DFT results

Crystal	Symmetry	System	Theory	Remark	Work-function shift Δφ with respect to the clean surface [eV]
Cu	Fm3̄m	zinc as a solute on the (111) face, unreconstructed stepped (332) surface, 11.7 Å wide terraces, close-packed B steps with triangular microfacets, one step-edge Cu replaced by Zn every 7.6 Å along the edge	PBEsol	converged only to about 0.04 eV	0.01
TiN	Fm3̄m	O adatom on the (100) surface, unreconstructed vicinal (501), [010] step edges, 10.5 Å wide terraces, linear coverage of one O per 8.4 Å of step, step site with 1 foot Ti and 1 edge Ti neighbours	PBEsol	converged only to about 0.04 eV	0.44